DFT results

N on Si's site with added H near the interface of SiO2 on Si0.75Ge0.25(001) strained to Si, Si0.75Ge0.25 side of interface 1, d = 3.8 Å by r2SCAN (remark: one site in one model; the passivant doesn't stay bonded at the defect; not checked against measurements) -> binding energy (positive if bound) relative to interstitial H 8.3 Å into the Si0.75Ge0.25 (Fermi level at the VBM of Si0.75Ge0.25) 1.87 eV, binding energy (positive if bound) relative to interstitial H 8.3 Å into the Si0.75Ge0.25 (Fermi level at mid-gap of Si0.75Ge0.25) 2.00 eV, binding energy (positive if bound) relative to interstitial H 8.3 Å into the Si0.75Ge0.25 (Fermi level at the CBM of Si0.75Ge0.25) 1.43 eV